Calculated properties

Crystal & Space group & Case & Functional & Cell parameter a [Å] & Lattice parameter c [Å] & Mass per unit volume [g cm⁻³] & Mean NN distance [Å] & Minimum first-shell coordination distance d$_{min}$ of Cd [Å] & Longest Cd bond length in the first coordination shell [Å] \\
\hline
MgCdSn$_2$P$_4$ & I$\bar{4}$ & +3% biaxial strain in the (001) plane & PBEsol & 6.066 & 11.07 & 4.061 & 2.540 & 2.588 & 2.588 \\